With HSE06@PBE, we obtain for Cd4Se2TeS (Pm) a theoretical bandgap of 0.93 eV.
With revPBE, we obtain for a (10-11)-oriented film of Ni3S2 (thickness ≈ 12 Å) an E_vac − E_F of 4.50 eV.
With PET-OMAD-S (machine-learned potential), we obtain for a neutral H interstitial in InAlO3 (R32) (40-atom cell, from the pure elements) a defect formation enthalpy ΔH_f of 0.84 eV.
Calculations on a 2D sheet of Tl3As5O9 (P31m) (1 ML) with rev-vdW-DF2 yield a cleavage energy of 0.81 J/m2.
Calculations on GaAl3N4 (Pm) with DFT (PBEsol) yield a cell length a of 5.043 angstrom, a unit-cell parameter b of 3.130 angstrom, a c of 5.417 angstrom and an angle β between the conventional lattice vectors a and c of 90.03 degrees.
Calculations on a neutral silver vacancy (VAg) (site 2 of 2) in Ag2GeWSe6 (R3) (30-atom supercell) with DFT (PBEsol) yield an average outward displacement of the defect's nearest neighbors of -0.099 angstrom and a greatest distance moved by any host atom of 0.150 angstrom.
With r2SCAN+D3(BJ), we obtain for Pt2SSe3 (Pm) a mean atomic volume of 20.4 Å³/atom.
With DFT (PBEsol), we obtain for the (001) surface of MgCuAs (P4/nmm) (12.5 Å film) a DOS within ~0.2 eV of E_F of 0.084 states/eV per atom.
With PET-OMAD-S (machine-learned potential), we obtain for Tl2PbSnTe4 (C2/m) a Voigt–Reuss–Hill shear modulus of 10.49 GPa and an E_VRH of 28.77 GPa.
Calculations on a neutral hafnium vacancy (VHf) in HfTiC2 (R-3m) (28-atom supercell) with DFT (PBEsol) yield a DOS within ~0.4 eV of E_F of 0.283 states/eV per atom.
Calculations on GeHf2SnSi2N8 (Pm) with DFT (PBEsol) (remark: doubtful) yield a formation energy of -0.79 eV atom⁻¹.
Calculations on aluminum-site gold (AuAl) in HfAl2 (Fd-3m) (Au doping level: 6.25%) with DFT (PBE) yield a DOS within ~0.4 eV of E_F of 0.388 states/eV per atom.